Simulation summary

* gas-phase addition pathway from WO$_{2}$Cl$_{2}$ + SiH$_{4}$ to WO(SiH$_{3}$)(OH)Cl$_{2}$: CCSD(T)//ωB97X-D3(BJ) (remark: not checked against measurements) ΔH$_{r}$(T = 298 K) 56.2 kJ/mol
* the gas-phase ligand exchange MoF6 + BCl3 → MoClF5 + BCl2F: ωB97M-V//ωB97X-D3(BJ) (remark: not checked against measurements) ΔH$_{r}$(T = 298 K) -27.0 kJ/mol, ΔG$_{r}$ at 1 bar and 100 °C -35.5 kJ/mol, ΔG$_{r}$ at 1 bar and 200 °C -37.7 kJ/mol, ΔG$_{r}$ at 1 bar and 300 °C -39.9 kJ/mol, ΔG$_{r}$ at 1 bar and 400 °C -42.0 kJ/mol
* gas-phase oxidative addition IrCp + SiH2Cl2 → IrH(SiHCl2)Cp: CCSD(T)//ωB97X-D3(BJ) (remark: the same calculation in ωB97M-V missed its lab check on transition metals' reaction enthalpies; strong spin-orbit coupling is left out) ΔH$_{r}$(T = 298 K) -371.6 kJ/mol
* gas-phase abstraction pathway from MoCl$_{4}$ + H to MoCl$_{3}$ + HCl: ωB97M-V//ωB97X-D3(BJ) (remark: this method missed its lab check on transition metals' reaction enthalpies) ΔH$_{r}$(T = 298 K) -110.5 kJ/mol, ΔG$_{r}$ at 1 bar and 100 °C -127.5 kJ/mol, ΔG$_{r}$ at 1 bar and 200 °C -131.9 kJ/mol, ΔG$_{r}$ at 1 bar and 300 °C -136.1 kJ/mol, ΔG$_{r}$ at 1 bar and 400 °C -140.2 kJ/mol
* gas-phase ligand exchange Sc(MeCp)3 + AlH3 → ScH(MeCp)2 + AlH2(MeCp): ωB97M-V//ωB97X-D3(BJ) (remark: not checked against measurements) ΔH$_{r}$(T = 298 K) 21.0 kJ/mol, ΔG$_{r}$ at 1 bar and 100 °C -2.4 kJ/mol, ΔG$_{r}$ at 1 bar and 200 °C -9.1 kJ/mol, ΔG$_{r}$ at 1 bar and 300 °C -15.8 kJ/mol, ΔG$_{r}$ at 1 bar and 400 °C -22.6 kJ/mol
* gas-phase reaction Al(CH3)2F → Al(CH3)F + CH3: ωB97M(2)//PBE0-D3(BJ) (remark: not checked against measurements) ΔH$_{r}$(T = 298 K) 352.5 kJ/mol
* gas-phase reaction AlBr2Cl → AlBrCl + Br: PBE0-D3(BJ) (remark: not checked against measurements) ΔH$_{r}$(T = 298 K) 398.5 kJ/mol, Δ$_{r}$S(298 K, 1 bar) 138 J/(mol K)
* gas-phase reaction Ru(CH3)Cp(CO)2 → Ru(CH3)(CO)2 + Cp: RPBE//PBE0-D3(BJ) (remark: not checked against measurements) ΔH$_{r}$(T = 298 K) 338.8 kJ/mol
* homogeneous gas reaction in which RhF6 and AlCl3 swap ligands to yield RhClF5 and AlCl2F: PBE0-D3(BJ)//ωB97X-D3(BJ) (remark: not checked against measurements) ΔH$_{r}$(T = 298 K) -57.8 kJ/mol
* gas-phase abstraction Al(CH3CH(CH3)O)(CH3)2 + CH3 → Al(CH3C(CH3)O)(CH3)2 + CH4: r2SCAN-D4//ωB97X-D3(BJ) ΔH$_{r}$(T = 298 K) -57.0 kJ/mol
* ligand redistribution HfI$_{4}$(g) + Al(CH$_{3}$)$_{2}$Cl(g) → HfClI$_{3}$(g) + Al(CH$_{3}$)$_{2}$I(g): CCSD(T)//ωB97X-D3(BJ) (remark: not checked against measurements) ΔH$_{r}$(T = 298 K) 0.9 kJ/mol
* the gas-phase reaction RhF5 → RhF4 + F: r2SCAN+rVV10//PBE0-D3(BJ) (remark: not checked against measurements) ΔH$_{r}$(T = 298 K) 186.5 kJ/mol